DFT results

We ran r2SCAN-D4/SMD//B3LYP-D4 on the breaking of the Hf-O bond by H₃PO₄(aq) in hafnium silicate modeled as the cluster HfF₃-OSi(OH)₃ (with 3 extra explicit water molecules and 1 M etchant, route where the new group first attaches to the metal) (remark: this method missed its lab check; includes the metal's uptake of water; the metal may hold too few waters; forms with a further bridge, which can be much lower, were left out) and found that its Gibbs energy of the fourth transition state relative to the separated reactants (Hf-O breaks, 25 °C) is -62.8 kJ/mol.